First-principles data

DD-PBE0 predicts that F on O's site in amorphous InGaZnO4 (cooled at 270 K/ps) (at an O site originally bonded to Zn at 1.89 Å, Zn at 1.95 Å, Zn at 2.10 Å, In at 2.17 Å, Fermi level at the conduction band minimum, against ½F2 and ½O2) (remark: a learned potential made the glass; not checked against measurements; one site in one model; includes a lasting rearrangement of the glass) has a charged-state formation energy (q = -1) of -0.72 eV.
rev-vdW-DF2 gives cyclo[C(CH2)CCCHCH] adsorbed on Sc/Si-terminated ScSi(010) (axes c < a < b) (remark: this method missed its lab check) a reaction energy of formation from gaseous CH₄ and gaseous H₂ of 6.16 eV.
RPBE//rev-vdW-DF2 predicts that cyclo[CCCHCHCH](ads) on RhAl(110), Al/Rh-terminated (remark: the same calculation in rev-vdW-DF2 missed its lab check) has a reaction energy of formation from gaseous CH₄ and gaseous H₂ of 7.54 eV.
HISS gives substitutional F at the O site in a-InGaZnO with In:Ga:Zn = 1:3:2 (at an O site originally bonded to Ga at 1.87 Å, Ga at 1.87 Å, Ga at 1.88 Å, Fermi level at the conduction band minimum, against ½F2 and ½O2) (remark: a learned potential made the glass; not checked against measurements; one site in one model) a charged-state formation energy (q = +1) of 0.89 eV and a charged-state formation energy (q = -1) of 1.59 eV.
r2SCAN+rVV10//rev-vdW-DF2 gives AlCl₂ adsorbed on the Rh (211) facet (remark: the same calculation in rev-vdW-DF2 missed its lab check; some starts fell apart, so it may be short-lived; the slab's lower magnetic state isn't used) a formation energy referenced to solid Al and gas-phase HCl and H₂ of -5.37 eV.
optB88-vdW//rev-vdW-DF2 gives CHNC adsorbed on Mo(111) (remark: the same calculation in rev-vdW-DF2 missed its lab check) a ΔE_f (vs. CH₄(g), NH₃(g), H₂(g)) of 2.21 eV.
r2SCAN+rVV10//rev-vdW-DF2 predicts that atomic oxygen adsorbed on NiAl(110) exposing both Al and Ni atoms (remark: the same calculation in rev-vdW-DF2 missed its lab check) has a reaction energy of formation from gaseous H₂O and gaseous H₂ of -0.83 eV.
r2SCAN+rVV10//rev-vdW-DF2 gives surface-bound CH₃CH₂CH on (210)-oriented TiSi (silicon termination, axial lengths b < c < a) (remark: the same calculation in rev-vdW-DF2 missed its lab check) a reaction energy of formation from gaseous CH₄ and gaseous H₂ of 1.79 eV.
RPBE//rev-vdW-DF2 gives SiI₃ adsorbed on the (111) facet of CoSi₂ with Si as the terminating layer (remark: the same calculation in rev-vdW-DF2 missed its lab check; some starts fell apart, so it may be short-lived) a ΔE_f (vs. HI(g), SiH₄(g), H₂(g)) of -2.16 eV.
RPBE//rev-vdW-DF2 gives CH3CH2CH2 adsorbed on W(110) (remark: the same calculation in rev-vdW-DF2 missed its lab check) a reaction energy of formation from gaseous CH₄ and gaseous H₂ of 2.06 eV.
HISS gives amorphous indium gallium zinc oxide (In:Ga:Zn = 4:2:3 in atomic ratio) with interstitial oxygen (at a site where it rests at charge 0 as a peroxide ion, with O bonded to Ga at 1.96 Å, Zn at 2.07 Å, and O bonded to Zn at 2.19 Å, In at 2.29 Å, In at 2.37 Å, Fermi level at the conduction band minimum, against ½O2) (remark: a learned potential made the glass; not checked against measurements, and a related check on crystals missed; a single hole may be bound too weakly; one site in one model) a charged-state formation energy (q = -1) of 0.73 eV.
PBEsol on r2SCAN geometries predicts that a neutral Al vacancy in TiAl3 (I4/mmm) (remark: not checked against measurements) has a formation energy relative to bulk Al of 2.55 eV.